Calculated properties

crystal & space group & system & functional & remark & minimum optical phonon frequency ω_min at the Γ point (imaginary modes negative) [cm^-1] \\
\hline
As3Ga4P & #215 & at the lattice parameters of In4As3P & DFT (PBE) & doubtful & 81.70 \\